Q: What does HSE06 (partly with r2SCAN force constants) + T-matrix and Boltzmann transport give for As on N's site in BN (space group F-43m) (charge +2, no free-carrier scattering) (remark: the same calculation in r2SCAN missed its lab check on dopants that give free carriers; the defect's scattering is probably a little low; rough, as its electronic state depends on the k-points; the force constants are rough)?
A: The phonon thermal conductivity at room temperature and a defect density of 1 × 10¹⁷ cm⁻³ is 898 W/m·K, the kL (300 K, defect conc. 1e18 cm⁻³) is 848 W/m·K, the lattice thermal conductivity at room temperature for a defect concentration of 1 × 10¹⁹ cm⁻³ is 630 W/m·K and the κ_latt(300 K) at a defect concentration of 1×10²⁰ cm⁻³ is 268 W/m·K.

Task: estimate the GGA-PBEsol result for beta-AuCd (remark: the lattice has imaginary phonons at 295 K in one or more functionals).
Answer: cell parameter a 3.3176 angstrom
Experiment gives it a = 3.34 Å (CsCl type).

Q: What does HSE06 ΔSCF on r2SCAN+rVV10 geometries give for a C atom (in C2H5Cl3Mo; bonded to 2 H, C and Mo) of the adsorbed product of the step O-MoCl4* + BEt3 → O-MoEtCl3* + BEt2Cl (earlier: MoCl5 binds at O-H and loses Cl as HCl) on α-cristobalite SiO2(101) with 4.9 single silanols per nm² (coverage 0.61 per nm²) (remark: not checked against measurements; the product may have lower forms)?
A: The core-level C 1s binding-energy shift (relative to C bonded to 3 H and C in gaseous BEt3) is -0.28 eV.

Task: estimate the rev-vdW-DF2 result for adsorbed (CH3)3In on a bare TiN(100) surface (coverage 0.86 per nm², intact).
Answer: min. d(In–N), adsorbate In to surface N 2.38 angstrom

Task: estimate the LAK result for NiAs-type IrSn (space group P63/mmc) (remark: not checked against measurements).
Answer: total Fermi surface area, summed over both spins 27.4 Å⁻², average Fermi velocity 9.66 ×10⁵ m/s and density of states at the Fermi level 0.360 states/(eV atom)

Task: estimate the PBE0-D3(BJ)//ωB97X-D3(BJ) result for an intermediate of the gas-phase silylation PtCl2(CO)2 + SiH2Cl2 → Pt(SiHCl2)Cl(CO)2 + HCl (singlet, whose only reacting bonds are the old Pt-Cl and the new Pt-Si) (remark: not checked against measurements).
Answer: 298 K enthalpy referenced to the isolated reactants 23.9 kJ mol⁻¹

Q: What does LC-ωPBE-D3(BJ)/SMD//B3LYP-D4 with no outer waters give for the aqueous conversion of [Sn(C2H3N3)(OH)(H2O)2]⁺ (distorted seesaw, singlet, ligand bound by 1 ring N, protonated at ring N) to [Sn(C2H3N3)(OH)(H2O)3]⁺ (square pyramidal, singlet, ligand bound by 1 ring N, protonated at ring N) (balanced by liquid water; ligand, in any protonation state: 1,2,4-triazole) (remark: not checked against measurements)?
A: The standard free energy change ΔG° at 25 °C is 14.8 kJ mol⁻¹.

Q: What does LC-ωPBE-D3(BJ)/SMD//B3LYP-D4 give for hydrolysis of the Ge–Si bond in the SiGe cluster model GeH3-SiH3 by H2O in aqueous solution (3 further explicit waters, in pure water, direct path with no adduct) (remark: this method missed its lab check; the change with temperature is unreliable; ωB97M-V's barriers for Ge and SiGe are far above those from measured etch rates)?
A: The log10 of the per-bond transition state theory rate in s⁻¹ at 80 °C in pure H2O is -18.9 and the log10 of the per-bond transition state theory rate in s⁻¹ at 160 °C in pure H2O is -14.2.